DFT results

compound, space group, functional, result
monoclinic Ca₅MnS₆, "C2/m, no. 12", DFT-r2SCAN, average Ca Bader charge 1.51 e; average Mn Bader charge 1.30 e; average S Bader charge -1.48 e
trigonal Li₂AmBr₆, "P-31m, no. 162", r2SCAN+rVV10, average Li Bader charge 0.91 e; average Am Bader charge 1.94 e; average Br Bader charge -0.63 e
rhombohedral MgHf₃Ir₄, "R-3m, no. 166", DFT-r2SCAN, average Mg Bader charge 1.62 e; average Hf Bader charge 1.83 e; average Ir Bader charge -1.78 e
monoclinic TaBr₄F₆, "P2₁/c, no. 14", r2SCAN+rVV10, average Ta Bader charge 3.28 e; average Br Bader charge 0.23 e; average F Bader charge -0.70 e
orthorhombic ZnCrO(AsO₄), "Pnma, no. 62", r2SCAN+U, average Zn Bader charge 1.37 e; average Cr Bader charge 1.91 e; average As Bader charge 2.86 e; average O Bader charge -1.23 e
rhombohedral Sr₃Th₃UN₈, "R-3m, no. 166", DFT-r2SCAN, average Sr Bader charge 1.48 e; average Th Bader charge 2.37 e; average U Bader charge 2.45 e; average N Bader charge -1.75 e
triclinic Yb₄Hf₃O₁₂, "P-1, no. 2", DFT-r2SCAN, average Yb Bader charge 2.16 e; average Hf Bader charge 2.70 e; average O Bader charge -1.40 e
triclinic C₁₀H₆AgNO₂, "P-1, no. 2", r2SCAN+rVV10, average Ag Bader charge 0.63 e; average C Bader charge 0.27 e; average O Bader charge -1.23 e; average N Bader charge -1.30 e; average H Bader charge 0.08 e
monoclinic La₃ThPa₂N₆, "C2/m, no. 12", DFT-r2SCAN, average La Bader charge 1.36 e; average Th Bader charge 2.08 e; average Pa Bader charge 2.29 e; average N Bader charge -1.79 e
monoclinic Y(TeO₃)F, "P2₁/m, no. 11", DFT-r2SCAN, average Y Bader charge 2.36 e; average Te Bader charge 2.34 e; average O Bader charge -1.29 e; average F Bader charge -0.83 e
rhombohedral TaNSe, "R-3m, no. 166", r2SCAN+rVV10, average Ta Bader charge 2.37 e; average N Bader charge -1.60 e; average Se Bader charge -0.77 e
La4PtAu3, Pmm2, DFT-r2SCAN, average La Bader charge 1.50 e; average Pt Bader charge -1.64 e; average Au Bader charge -1.45 e
Y5As2O10Cl, C2/m, DFT-r2SCAN, average Y Bader charge 2.25 e; average As Bader charge 1.73 e; average O Bader charge -1.39 e; average Cl Bader charge -0.81 e
orthorhombic Zr₂AuB₂, "Cmmm, no. 65", DFT-r2SCAN, average Zr Bader charge 1.65 e; average Au Bader charge -1.25 e; average B Bader charge -1.03 e
tetragonal LaRh₂As₂, "I4/mmm, no. 139", DFT-r2SCAN, average La Bader charge 1.53 e; average Rh Bader charge -0.31 e; average As Bader charge -0.46 e
orthorhombic NaCu₂SnF₈, "Cmmm, no. 65", r2SCAN+U, average Na Bader charge 0.90 e; average Cu Bader charge 1.16 e; average Sn Bader charge 2.82 e; average F Bader charge -0.75 e
triclinic MnCu₇Zn₄, "P-1, no. 2", DFT-r2SCAN, average Mn Bader charge 0.63 e; average Cu Bader charge -0.18 e; average Zn Bader charge 0.15 e
tetragonal CrMnRh₄Ga₂, "P4/mmm, no. 123", DFT-r2SCAN, average Cr Bader charge 1.00 e; average Mn Bader charge 0.87 e; average Rh Bader charge -0.73 e; average Ga Bader charge 0.53 e
tetragonal La₂MgAg₄Sn₃, "P-4m2, no. 115", DFT-r2SCAN, average La Bader charge 1.54 e; average Mg Bader charge 1.46 e; average Ag Bader charge -0.81 e; average Sn Bader charge -0.43 e
orthorhombic La₃Al₅, "Cmcm, no. 63", DFT-r2SCAN, average La Bader charge 1.25 e; average Al Bader charge -0.75 e
orthorhombic AuAlTe₂, "Pccm, no. 49", r2SCAN+rVV10, average Au Bader charge -0.20 e; average Al Bader charge 1.97 e; average Te Bader charge -0.89 e
tetragonal Ba₄PbS₅, "I4, no. 79", r2SCAN+rVV10, average Ba Bader charge 1.46 e; average Pb Bader charge 1.00 e; average S Bader charge -1.37 e
tetragonal Pd₈P, "I4/mmm, no. 139", DFT-r2SCAN, average Pd Bader charge 0.00 e; average P Bader charge 0.02 e
monoclinic K₃PaF₇, "Cm, no. 8", DFT-r2SCAN, average K Bader charge 0.90 e; average Pa Bader charge 2.90 e; average F Bader charge -0.80 e
triclinic CuB₂S₄O₁₆, "P-1, no. 2", DFT-r2SCAN, average Cu Bader charge 1.40 e; average B Bader charge 2.46 e; average S Bader charge 4.08 e; average O Bader charge -1.41 e
monoclinic La₈CuAg₂, "C2/m, no. 12", DFT-r2SCAN, average La Bader charge 0.64 e; average Cu Bader charge -1.68 e; average Ag Bader charge -1.74 e
tetragonal Mg₅RhAu₄, "P4/mmm, no. 123", DFT-r2SCAN, average Mg Bader charge 1.61 e; average Rh Bader charge -1.74 e; average Au Bader charge -1.58 e
cubic SrCaMgAl, "F-43m, no. 216", DFT-r2SCAN, average Sr Bader charge 1.17 e; average Ca Bader charge 1.27 e; average Mg Bader charge -0.45 e; average Al Bader charge -1.99 e
orthorhombic Sr₂CrN₃, "Cmcm, no. 63", DFT-r2SCAN, average Sr Bader charge 1.48 e; average Cr Bader charge 1.67 e; average N Bader charge -1.54 e
Fr4BiBr, C2/c, r2SCAN+rVV10, average Fr Bader charge 0.65 e; average Bi Bader charge -1.74 e; average Br Bader charge -0.85 e
rhombohedral LaPd₄In₂Sn, "R-3m, no. 166", DFT-r2SCAN, average La Bader charge 1.60 e; average Pd Bader charge -0.77 e; average In Bader charge 0.41 e; average Sn Bader charge 0.64 e
orthorhombic BaMgF₄, "Cmcm, no. 63", DFT-r2SCAN, average Ba Bader charge 1.74 e; average Mg Bader charge 1.79 e; average F Bader charge -0.88 e